Calculated properties

rev-vdW-DF2 gives CCHCHCC on Al-terminated D0₂₃-ZrAl3(110) a net charge of the adsorbed species by Bader analysis of -3.23 e, an adsorption-induced work function change at a coverage of one adsorbate per 1.47 nm² of -0.19 eV and a maximum harmonic vibrational wavenumber of the adsorbate of 3054 cm⁻¹.

PBEsol ΔSCF on r2SCAN+rVV10 geometries gives a surface O atom (bonded to Si, and to Ga of the adsorbate; 1.3 Å below the adsorbate-free surface's top heavy atom) beside reacted GaMe3 (split into C2H6Ga (on O) and C2H6 (with CH3 from the slab, with no bond to the surface)) on α-cristobalite SiO2(101) surface with 4.9 OCH3 groups per nm² (θ = 0.61 nm⁻²) (remark: its lab check passed, but had no case like this; other products may be lower) an O 1s BE (vs. E_vac of the adsorbate-free surface, one-point calibration to experiment) of 535.33 eV and an O 1s relative binding energy (substrate line set to zero) of -1.53 eV.

LAK ΔSCF on r2SCAN geometries predicts that a Ga atom (with a share of the trapped electrons; neighbours O at 1.89, 1.92 and 2.04 Å; nearest metal Ga at 2.41 Å; 1.59 Å from the defect) at an O vacancy (charge 0; the missing O was bonded to 3 Ga; nearest metals Ga at 1.6 Å, Ga at 2.0 Å, Ga at 2.1 Å, In at 3.3 Å and Ga at 3.4 Å) in a-InGaO (In:Ga = 1:2) (remark: not checked against measurements; a learned potential made the glass; includes a lasting rearrangement of the glass) has a Ga 2p XPS binding energy shift vs. the mean over Ga atoms in the defect-free film of -0.35 eV.

r²SCAN gives an O atom (bonded to 1 Ga and 2 Zn; to 1 Ga and 3 Zn without the defect; 2.81 Å from the defect) at an O vacancy (charge 0; the missing O was bonded to 2 Ga and 1 Zn; nearest metals Zn at 1.4 Å, Ga at 1.7 Å, Ga at 3.0 Å, Ga at 3.1 Å and Ga at 3.4 Å) in a-GaZnO (Ga:Zn = 1:1) (remark: such values missed their lab check; a learned potential made the glass) a C_Q(¹⁷O) of -2.90 MHz and a ηQ of 0.81.

HISS gives interstitial H near the interface of HfO2/SiO2 on Si0.75Ge0.25(001) strained to Si (1.4 Å into the amorphous SiO2 from interface 1, the upper (001) face of Si0.75Ge0.25 against SiO2, bonded to 2 Si at charge +1, bonded to 1 Si at charge -1, Fermi level at the VBM of Si0.75Ge0.25, against H2 molecules) (remark: one site in one model; its depth differs with its charge; not checked against measurements) an E^f (q = +1) of 0.60 eV.

r2SCAN+rVV10 gives the band of the O-H stretch of OH bonded to Al (the higher in wavenumber of 2 such; one mode per cell) at the reacting site before the step O-H* + HfCl4 → O-HfCl3* + HCl on OH-terminated amorphous Al2O3 (7.2 OH nm⁻²) (computational cell 1.1 nm² in area) (remark: one small patch, and a learned potential made the glass; other bonds also changed, which the equation doesn't show) a ⟨d⟩ of the stretching bonds of 0.956 Å and a Cartesian interatomic force constant along the bond of 52.2 eV/Å².

binary-encounter-Bethe (BEB) theory on G0W0 levels//ωB97X-D3(BJ) gives gaseous MgHCl (name: chlorohydridomagnesium) (remark: this method missed its lab check) a σ_max (total electron-impact ionization) of 7.01 Å².

CCSD(T) with measured sublimation enthalpies predicts that the reaction Ir(acac)(CO)2(g) + 27/4 O2(g) → Ir(s) + 7 CO2(g) + 7/2 H2O(g) (acac: acetylacetonate) has a heat of reaction at 298 K (ΔH) of -30.07 eV.

PBEsol on r2SCAN geometries gives interstitial Rh (Rh_i) diffusion in dititanium nitride in P42/mnm, tetragonal (remark: not checked against measurements) a migration barrier Em (∥ [001]) of 0.37 eV, an activation energy for migration in three dimensions of 2.39 eV and a solution energy at the highest saddle point, relative to bulk Rh of 4.03 eV.

ωB97M-V/C-PCM//B3LYP-D4 predicts that Ge–Ge bond scission by NH2O⁻ in water for the germanium model cluster GeH2(OH)–GeH3 (3 extra explicit H2O, [etchant] = 1 M, associative pathway) (remark: this method missed its lab check; no saddle was found, so a constrained structure stands in for it) has a Gibbs free energy of the first transition state (Ge-O bond formation) relative to the separated reactants at 25 °C of 34.8 kJ mol⁻¹.

r2SCAN+rVV10 gives wurtzite ZnO doped with 8.33% Cd on the cation sites ((0001)-oriented film at +2% biaxial strain, single Zn44Cd4O48 special quasirandom structure) (remark: not checked against measurements) an ε⊥(0) relative to c at fixed strain of 9.40 and a static relative permittivity εr along c at constant strain of 10.44.

DD-r2SCAN gives F replacing As in zinc-blende gallium monoarsenide in F-43m, cubic (total magnetic moment 0 μB for q = +2 and 1 μB for q = +1) (remark: one charge is never the lowest (negative U); from an extrapolated curve; such barriers missed their lab check, and real ones can be far lower) a classical barrier to hole trapping by the defect in charge state +1, from configuration-coordinate curves of 0.02 eV.